DFT results

At the r2SCAN on HSE06 geometries level, Au in an interstitial position (Au_i) in Si-I (charge 0, spin 1/2, about Td symmetry, nucleus: Si with 4 Si at 2.36 Å, 7.08 Å from the atom with the most spin, mean of 4 alike) (remark: this charge is never the stable one; probably depends on the cell's size) shows a net spin on the atom (in its Voronoi cell) of 0.001 electrons.